Simulation summary

| Crystal | Space group | System | Functional | Remark | Result |
|---|---|---|---|---|---|
| Ba3Y4O9 | R3 | Ta substituting for Y (site 4 of 4), 25% Ta | DFT-PBEsol | - | lattice constant a 5.931 Å; lattice constant c 25.13 Å; mean distance from the doped site to its 6 nearest neighbours 2.023 Å; change in volume per atom -4.395 % |
| Cd2SnS2Se | P3m1 | (11-20) surface, 9.9 Å film | r2SCAN+D3(BJ) | - | calculated band gap 0.52 eV |
| CsGdMnSe3 | Cmcm | I substituting for Se (next to 2 Mn), 1 in 18 | DFT-PBEsol | not the ground state | lattice constant a 4.175 Å; lattice constant b 15.91 Å; lattice constant c 11.06 Å; mean distance from the doped site to its 2 nearest neighbours 2.832 Å; change in volume per atom 1.498 % |
| Ni₂SrSi₂ | I4/mmm, #139 | neutral Ni vacancy, 25-atom simulation cell, with respect to the elemental phases | r2SCAN+rVV10 | - | formation energy 1.60 eV |
| Cu₆Pt | R-3, #148 | neutral Cu vacancy, 28-atom cell, Cu-rich growth conditions | DFT-HSE06 | doubtful: it includes the strain energy of another functional's geometry | formation energy 1.03 eV |
| Ca3Ir4Si4 | I-42m | Cu substituting for Ir, 1 in 12 | DFT-PBEsol | - | substitution energy 1.13 eV |
| TiZr₆C₇ | R-3m, #166 | neutral N interstitial, 42-atom simulation cell, with respect to the elemental phases | DFT-r2SCAN | - | formation energy 1.83 eV |
| Nb₂Si | I4/mcm, #140 | (100) face, 9.2 Å thick | DFT-HSE06 | - | work function 3.44 eV |
| NbAu2 | Cmmm | - | DFT-r2SCAN | - | elastic Debye temperature 275.7 K |
| alpha-Mg₂C₃ | - | Y-on-Mg substitution, 1 of 16 replaced | LAK | doubtful: it includes the strain energy of another functional's geometry | substitution energy 0.36 eV |
| CsTaP2O8 | C2/m | Si substituting for P, 1 in 6 | DD-RSH-CAM | doubtful | calculated widest gap near the Fermi level 6.095 eV |
| AlMg₅Ca₆ | Immm, #71 | (001) face, 8.2 Å thick | DFT-r2SCAN | - | calculated band gap 0.00 eV |